compound & space group & theory & formation energy [eV per atom] \\
\hline
Fe$_{2}$Rh & No. 65 & r2SCAN & -0.20 \\
K$_{2}$AuInCl$_{6}$ & No. 1 & r2SCAN+rVV10 & -1.55 \\
Y$_{5}$AuZn$_{4}$ & No. 123 & r2SCAN & -0.50 \\
CaY$_{2}$Ni$_{9}$ & No. 160 & r2SCAN & -0.28 \\
Ba$_{2}$Ru$_{2}$Ga$_{5}$ & No. 123 & r2SCAN & -0.44 \\
GaTiVO$_{6}$ & No. 102 & r2SCAN & -2.58 \\
Ag$_{5}$Br$_{4}$F & No. 160 & r2SCAN+rVV10 & -0.47 \\
KYVCl$_{6}$ & No. 163 & r2SCAN+U+rVV10 & -2.21 \\